Computed values

Crystal & Symmetry & System & Functional & Remark & Formation energy [eV] \\
\hline
InAl2N3 & Imm2 & neutral vacant N site (next to 2 Al), pure-element reservoirs, 54-atom supercell & HSE06 hybrid DFT & doubtful: it includes the strain energy of another functional's geometry & 3.27 \\
TlMnVBr6 & P312 & neutral H interstitial, pure-element reservoirs, 27-atom supercell & r2SCAN meta-GGA & doubtful: the run may have ended in a false, metastable or unconverged electronic or spin state & 0.26 \\